crystal, case, functional, remark, result
the aqueous cleavage of the Ga-N bond of GaCl2(H2O)-NHGa(OH)2(H2O) (a cluster model of GaN) by H3PO4, "3 further explicit waters, etchant at 1 mol/L, a path on which the metal first binds the new group", LC-ωPBE-D3(BJ)/SMD//B3LYP-D4, "this method missed its lab check; the metal has fewer neighbors than in many solids, so may react far more easily than its film; the metal may hold too few waters; ωB97M-V's barriers on metals are below measured ones; forms with a further bridge, which can be much lower, were left out", Δ‡G at 25 °C (greatest increase from the reactants or any preceding local minimum) 65.4 kJ/mol; log10 of the Eyring rate constant per bond (s⁻¹) at 25 °C and 1 M etchant 1.3
the aqueous oxidation of the Si-Si bond of SiH(SiH3)F-SiH3 (a cluster model of silicon) by peracetic acid with HF, "3 further explicit waters, etchant at 1 mol/L, its parts already together, multistep oxidation", ωB97M-V/C-PCM//B3LYP-D4, this method missed its lab check, Δ‡G at 25 °C (greatest increase from the reactants or any preceding local minimum) 92.4 kJ/mol; log10(k_Eyring/s⁻¹) per bond at 25 °C with 1 mol/L pre-associated etchant -3.4
Si–Si bond scission in Si(SiH₃)₃-SiH₃ (Si cluster model) by aqueous F⁻ in the presence of NH₄⁺, "explicit solvation by 3 extra waters, 1 molar etchant in preassociated form, direct channel, not via an adduct", LC-ωPBE-D3(BJ)/SMD//B3LYP-D4, this method missed its lab check, Δ‡G at 25 °C (greatest increase from the reactants or any preceding local minimum) 156.0 kJ/mol; log10(k_Eyring/s⁻¹) per bond at 25 °C with 1 mol/L pre-associated etchant -14.5
aqueous oxidation of the Si-P bond of Si(OH)3-PH2 (a cluster model of phosphorus-doped silicon) by H2O2, "stepwise oxidation mechanism, 3 additional explicit waters, etchant concentration 1 mol/L", DLPNO-CCSD(T)/CBS//B3LYP-D4 plus ωB97M-V/SMD solvation, this method missed its lab check; a lower path may exist, Δ‡G at 25 °C (greatest increase from the reactants or any preceding local minimum) 108.5 kJ/mol; log10 of the Eyring rate constant per bond (s⁻¹) at 25 °C and 1 M etchant -6.2
reaction of F⁻ with SiF₃-CH₂NH₂ in water that breaks the Si-C bond (cluster model of an as-made or post-plasma low-k film), "3 additional explicit H₂O, etchant at 1 mol L⁻¹, associative reaction path", ωB97M-V/SMD//B3LYP-D4, this method missed its lab check, Δ‡G at 25 °C (greatest increase from the reactants or any preceding local minimum) 112.6 kJ/mol; log10 of the Eyring rate constant per bond (s⁻¹) at 25 °C and 1 M etchant -6.9; decimal logarithm of the second-order Eyring rate coefficient per bond in dm³ mol⁻¹ s⁻¹ at 25 °C and infinite dilution 0.6
"Si–O bond scission in SiF₃-OSi(OH)₃, a molecular model of SiO₂, via acidic hydrolysis with H₃O⁺ in water", "1 explicit waters beyond the reactants, c(etchant) = 1 mol/L, associative", LC-ωPBE-D3(BJ)/SMD//B3LYP-D4, this method missed its lab check; a lower path may exist; with so few waters the barrier may be far off, Δ‡G at 25 °C (greatest increase from the reactants or any preceding local minimum) 103.6 kJ/mol; log10 of the Eyring rate constant per bond (s⁻¹) at 25 °C and 1 M etchant -5.4
Si-O bond-breaking step in wet etching of low-k SiCOH (modeled by the Si(CH₃)F₂-OSiH₃ cluster) by HF in water, "explicit solvation by 3 further H2O, 1 mol dm⁻³ etchant, associative mechanism as an alternative to the lowest route found", LC-ωPBE-D3(BJ)/SMD//B3LYP-D4, this method missed its lab check, Δ‡G at 25 °C (greatest increase from the reactants or any preceding local minimum) 55.9 kJ/mol
the aqueous cleavage of the B-O bond of B(OH)2-OSi(OH)3 (a cluster model of borosilicate glass) by H3PO4, "4 further explicit waters, etchant at 1 mol/L, associative path", PBE0-D3(BJ)/SMD//B3LYP-D4, this method missed its lab check, Δ‡G at 25 °C (greatest increase from the reactants or any preceding local minimum) 51.6 kJ/mol; log10 of the Eyring rate constant per bond (s⁻¹) at 25 °C and 1 M etchant 3.7
Zr-O bond scission in Zr(OH)₃-OSi(OH)₃ (Zr silicate cluster model) by H₂O₂ in water without O-O bond cleavage, "microsolvated by 3 extra waters, 1 mol/L etchant, metal binds the entering ligand first", ωB97M-V/SMD//B3LYP-D4, "this method missed its lab check; the metal has fewer neighbors than in many solids, so may react far more easily than its film; the metal may hold too few waters; ωB97M-V's barriers on metals are below measured ones; forms with a further bridge, which can be much lower, were left out", Δ‡G at 25 °C (greatest increase from the reactants or any preceding local minimum) 56.9 kJ/mol; log10 of the Eyring rate constant per bond (s⁻¹) at 25 °C and 1 M etchant 2.8
the aqueous oxidation of the Si-Si bond of SiH(OH)2-SiH3 (a cluster model of silicon) by H2SO5, "3 further explicit waters, etchant at 1 mol/L, its parts already together, an alternative to the lowest path found, multistep oxidation", ωB97M-V/C-PCM//B3LYP-D4, this method missed its lab check, Δ‡G at 25 °C (greatest increase from the reactants or any preceding local minimum) 94.7 kJ/mol
aqueous cleavage of the Si-O bond of the silicon oxynitride cluster model Si(NH₂)₂(OH)-OSiH₃ by HF with HCl, "3 extra explicit H2O, [preassociated etchant] = 1 M, associative alternative to the lowest-energy path found", ωB97M-V/C-PCM//B3LYP-D4, this method missed its lab check, Δ‡G at 25 °C (greatest increase from the reactants or any preceding local minimum) 42.1 kJ/mol
Si–N bond cleavage by aqueous H₂PO₄⁻ in the silicon nitride cluster model Si(NH₂)(OH)₂-NHSiH₃, "3 additional explicit H₂O, etchant at 1 mol L⁻¹, associative reaction path", ωB97M-V/SMD//B3LYP-D4, "this method missed its lab check; probably overstates the barrier, as another protonated group would leave first; ωB97M-V's Si-N barriers are far below those from measured etch rates", Δ‡G at 25 °C (greatest increase from the reactants or any preceding local minimum) 39.0 kJ/mol; log10 of the Eyring rate constant per bond (s⁻¹) at 25 °C and 1 M etchant 6.0
hydrolysis of the Ga–N bond in the GaN cluster model Ga(OH)F(H₂O)-NHGa(OH)₂(H₂O) by H2O in aqueous solution, "neat H₂O, hydrolytic route, 3 added explicit H₂O", ωB97M-V/C-PCM//B3LYP-D4, "this method missed its lab check; the metal has fewer neighbors than in many solids, so may react far more easily than its film; the metal may hold too few waters; ωB97M-V's barriers on metals are below measured ones; forms with a further bridge, which can be much lower, were left out", Δ‡G at 25 °C (greatest increase from the reactants or any preceding local minimum) 44.3 kJ/mol; log10 of the Eyring rate constant per bond (s⁻¹) in pure water at 25 °C 5.0
aqueous cleavage of the Si-C bond of Si(OH)2-CH2 in the ring Si(OH)2CH2(SiH2CH2) (a cluster model of SiC or SiCO) by HF, "3 additional explicit H₂O, etchant at 1 mol L⁻¹, associative reaction path", ωB97M-V/SMD//B3LYP-D4, this method missed its lab check, Δ‡G at 25 °C (greatest increase from the reactants or any preceding local minimum) 95.9 kJ/mol; log10 of the Eyring rate constant per bond (s⁻¹) at 25 °C and 1 M etchant -4.0; decimal logarithm of the second-order Eyring rate coefficient per bond in dm³ mol⁻¹ s⁻¹ at 25 °C and infinite dilution -4.0
aqueous cleavage of the Si-N bond of the silicon-rich nitride cluster model Si(SiH₃)₃-NHSiH₃ by HF₂⁻, "3 additional explicit H₂O, etchant at 1 mol L⁻¹, associative reaction path", ωB97M-V/SMD//B3LYP-D4, this method missed its lab check; ωB97M-V's Si-N barriers are far below those from measured etch rates, Δ‡G at 25 °C (greatest increase from the reactants or any preceding local minimum) 44.7 kJ/mol; log10 of the Eyring rate constant per bond (s⁻¹) at 25 °C and 1 M etchant 5.0; decimal logarithm of the second-order Eyring rate coefficient per bond in dm³ mol⁻¹ s⁻¹ at 25 °C and infinite dilution 5.0
cleavage of the Si–Cl bond in the SiH(SiH₃)₂–Cl cluster model of halogen-etched silicon by HF₂⁻ in aqueous solution, "3 additional explicit H₂O, etchant at 1 mol L⁻¹, associative reaction path", ωB97M-V/SMD//B3LYP-D4, "this method missed its lab check; rough, as its top isn't a saddle", Δ‡G at 25 °C (greatest increase from the reactants or any preceding local minimum) 27.5 kJ/mol; log10 of the Eyring rate constant per bond (s⁻¹) at 25 °C and 1 M etchant 8.0; decimal logarithm of the second-order Eyring rate coefficient per bond in dm³ mol⁻¹ s⁻¹ at 25 °C and infinite dilution 8.0
Si-O scission by OH⁻(aq) in Si(OH)₃-OSi(CH₃)₃ (silylated oxide/low-k cluster model), "3 additional explicit H₂O, etchant at 1 mol L⁻¹, associative reaction path", ωB97M-V/SMD//B3LYP-D4, this method missed its lab check, Δ‡G at 25 °C (greatest increase from the reactants or any preceding local minimum) 49.8 kJ/mol; log10 of the Eyring rate constant per bond (s⁻¹) at 25 °C and 1 M etchant 4.1; decimal logarithm of the second-order Eyring rate coefficient per bond in dm³ mol⁻¹ s⁻¹ at 25 °C and infinite dilution 5.6
"Si(CH₃)(NH₂)₂-NHSiH₃ + 2 HF reaction (aqueous, Si-N cleavage, SiCN cluster model)", "3 extra explicit H2O, [preassociated etchant] = 1 M, associative alternative to the lowest-energy path found", PBE0-D3(BJ)/SMD//B3LYP-D4, this method missed its lab check; ωB97M-V's Si-N barriers are far below those from measured etch rates, Δ‡G at 25 °C (greatest increase from the reactants or any preceding local minimum) 42.3 kJ/mol
"Si-N bond cleavage in Si(NH₂)₂F-N(SiH₃)₂ (silicon nitride cluster model) by HO₂⁻ in water, O-O bond of HO₂⁻ retained", "3 additional explicit H₂O, etchant at 1 mol L⁻¹, associative reaction path", LC-ωPBE-D3(BJ)/SMD//B3LYP-D4, "this method missed its lab check; probably overstates the barrier, as another protonated group would leave first; ωB97M-V's Si-N barriers are far below those from measured etch rates", Δ‡G at 25 °C (greatest increase from the reactants or any preceding local minimum) 79.2 kJ/mol; log10 of the Eyring rate constant per bond (s⁻¹) at 25 °C and 1 M etchant -1.1
aqueous-phase Si-H cleavage reaction between HF and the SiH(SiH₃)F-H cluster representing silicon, "3 additional explicit H₂O, etchant at 1 mol L⁻¹, associative reaction path", ωB97M-V/C-PCM//B3LYP-D4, this method missed its lab check, Δ‡G at 25 °C (greatest increase from the reactants or any preceding local minimum) 65.7 kJ/mol; log10 of the Eyring rate constant per bond (s⁻¹) at 25 °C and 1 M etchant 1.3
"Si–O bond scission in Si(OH)₂F-OSi(OH)₃, a molecular model of SiO₂, via acidic hydrolysis with H₃O⁺ in water", "1 explicit waters beyond the reactants, c(etchant) = 1 mol/L, associative", r²SCAN-D4/SMD//B3LYP-D4, this method missed its lab check; with so few waters the barrier may be far off, Δ‡G at 25 °C (greatest increase from the reactants or any preceding local minimum) 89.2 kJ/mol; log10 of the Eyring rate constant per bond (s⁻¹) at 25 °C and 1 M etchant -2.8
the aqueous cleavage of the Si-O bond of Si(C6H5)(OH)2-OSiH3 (a cluster model of a low-k film or a silane's monolayer) by water (helped by H3PO4), "3 further explicit waters, etchant at 1 mol/L, an alternative to the lowest path found, associative path", LC-ωPBE-D3(BJ)/SMD//B3LYP-D4, this method missed its lab check, Δ‡G at 25 °C (greatest increase from the reactants or any preceding local minimum) 80.5 kJ/mol
"aqueous cleavage of the Ga-O bond of Ga(OH)2(H2O)-OZn(OH)(H2O)2 (a cluster model of an oxide of In, Ga, Zn or Sn, such as IGZO or ITO) by OH⁻", "hydrolysis reaction, 3 additional explicit waters, etchant concentration 1 mol/L", r²SCAN-D4/SMD//B3LYP-D4, "this method missed its lab check; the metal has fewer neighbors than in many solids, so may react far more easily than its film; the metal may hold too few waters; ωB97M-V's barriers on metals are below measured ones; forms with a further bridge, which can be much lower, were left out", Δ‡G at 25 °C (greatest increase from the reactants or any preceding local minimum) 24.8 kJ/mol; log10 of the Eyring rate constant per bond (s⁻¹) at 25 °C and 1 M etchant 8.5
HF-assisted peracetic acid oxidation of the Si–H bond in Si(SiH₃)₂(OH)-H in water (Si cluster model), "3 additional explicit waters, 1 M preassociated etchant, alternative (not the lowest) path, one-step oxidation", ωB97M-V/SMD//B3LYP-D4, "this method missed its lab check; probably too high, as this functional overestimates saddles with a long O-O bond", Δ‡G at 25 °C (greatest increase from the reactants or any preceding local minimum) 134.5 kJ/mol
cleavage of the Si–N bond by aqueous H₂F₃⁻ in the Si(CH₃)(OH)₂-NHSiH₃ cluster model of SiCN, "3 additional explicit H₂O, etchant at 1 mol L⁻¹, associative reaction path", r²SCAN-D4/SMD//B3LYP-D4, this method missed its lab check; ωB97M-V's Si-N barriers are far below those from measured etch rates, Δ‡G at 25 °C (greatest increase from the reactants or any preceding local minimum) 49.9 kJ/mol; log10 of the Eyring rate constant per bond (s⁻¹) at 25 °C and 1 M etchant 4.0
oxidation of the Ge–H bond of GeH₃-H in aqueous H₂O₂/HF solution, "3 extra explicit H2O, preassociated etchant at 1 mol/L, concerted oxidation", ωB97M-V/C-PCM//B3LYP-D4, "this method missed its lab check; B3LYP-D4 and ωB97M-V disagree, so the saddle may be misplaced; probably too high, as this functional overestimates saddles with a long O-O bond; ωB97M-V's barriers for Ge and SiGe are far above those from measured etch rates", Δ‡G at 25 °C (greatest increase from the reactants or any preceding local minimum) 162.1 kJ/mol; log10(k_Eyring/s⁻¹) per bond at 25 °C with 1 mol/L pre-associated etchant -15.6
"the aqueous cleavage of the Si-Si bond of SiHF-Si on an edge of a ten-atom cage cut from silicon and capped with H, as on a (100) face (a cluster model of silicon) by acid hydrolysis with H3O⁺", "3 further explicit waters, etchant at 1 mol/L, associative path", r²SCAN-D4/SMD//B3LYP-D4, "this method missed its lab check; probably too high, as the hydronium must stay beside the bond", Δ‡G at 25 °C (greatest increase from the reactants or any preceding local minimum) 148.1 kJ/mol; log10 of the Eyring rate constant per bond (s⁻¹) at 25 °C and 1 M etchant -13.2
"SiH₂F-SiH₃ + HF + H₃O⁺ (aqueous Si–Si cleavage, Si cluster model)", "with 3 extra water molecules treated explicitly, 1 mol L⁻¹ preassembled etchant, via an associative pathway", ωB97M-V/C-PCM//B3LYP-D4, this method missed its lab check, Δ‡G at 25 °C (greatest increase from the reactants or any preceding local minimum) 146.5 kJ/mol; log10(k_Eyring/s⁻¹) per bond at 25 °C with 1 mol/L pre-associated etchant -12.9
aqueous cleavage of the Si-N bond of Si(OSi(OH)3)(OH)2-NHSiH3 (a cluster model of nitride with silica on it) by water (helped by NH3), "3 additional explicit H₂O, etchant at 1 mol L⁻¹, associative reaction path", r²SCAN-D4/SMD//B3LYP-D4, this method missed its lab check; ωB97M-V's Si-N barriers are far below those from measured etch rates, Δ‡G at 25 °C (greatest increase from the reactants or any preceding local minimum) 42.3 kJ/mol; log10 of the Eyring rate constant per bond (s⁻¹) at 25 °C and 1 M etchant 5.4
aqueous cleavage of the Si-Si bond of SiH₃-SiH₃ (a cluster model of silicon) by F⁻, "1 explicit waters beyond the reactants, c(etchant) = 1 mol/L, associative", LC-ωPBE-D3(BJ)/SMD//B3LYP-D4, "this method missed its lab check; rough, as its top isn't a saddle; with so few waters the barrier may be far off", Δ‡G at 25 °C (greatest increase from the reactants or any preceding local minimum) 72.3 kJ/mol; log10 of the Eyring rate constant per bond (s⁻¹) at 25 °C and 1 M etchant 0.1
bond-breaking attack by aqueous F⁻ on the Si–O bond of the Hf-silicate model cluster Si(OH)₃–OHf(OH)₃, "3 additional explicit H₂O, etchant at 1 mol L⁻¹, associative reaction path", PBE0-D3(BJ)/SMD//B3LYP-D4, "this method missed its lab check; the metal has fewer neighbors than in many solids, so may react far more easily than its film; the metal may hold too few waters; forms with a further bridge, which can be much lower, were left out", Δ‡G at 25 °C (greatest increase from the reactants or any preceding local minimum) 62.1 kJ/mol; log10 of the Eyring rate constant per bond (s⁻¹) at 25 °C and 1 M etchant 1.9
"aqueous cleavage of the In-O bond of In(OH)2(H2O)-OGa(OH)2(H2O) (a cluster model of an oxide of In, Ga, Zn or Sn, such as IGZO or ITO) by oxalic acid", "microsolvated by 3 extra waters, 1 mol/L etchant, metal binds the entering ligand first", PBE0-D3(BJ)/SMD//B3LYP-D4, "this method missed its lab check; the metal has fewer neighbors than in many solids, so may react far more easily than its film; the metal may hold too few waters; ωB97M-V's barriers on metals are below measured ones; forms with a further bridge, which can be much lower, were left out", Δ‡G at 25 °C (greatest increase from the reactants or any preceding local minimum) 45.4 kJ/mol; log10 of the Eyring rate constant per bond (s⁻¹) at 25 °C and 1 M etchant 4.8